| Crystal | Case | Theory | Remark | Result |
|---|---|---|---|---|
| 180° domain boundary on (10-10) in wurtzite Al0.833Zn0.083Ti0.083N | zigzag IDB*, single disorder realization, 216 sites | r²SCAN on r²SCAN+rVV10 geometries | not checked against measurements | areal energy density of the domain wall 224 mJ/m²; average domain wall migration barrier per unit area for a one-step advance of a flat wall 393 mJ/m² |
| the 180° domain wall on (010) in polar orthorhombic (Pca21) Hf0.5Zr0.5O2 | with the tetragonal pattern kept and the polar layers in register, cations ordered in planes that alternate along c | GGA-PBEsol | not checked against measurements | areal energy density of the domain wall 351.3 mJ/m²; wall-migration energy barrier for a single step of the entire wall, with O moving across the cation plane 511.6 mJ/m²; polarization change across the domain wall, with oxygen crossing the cation plane 134.1 μC/cm² |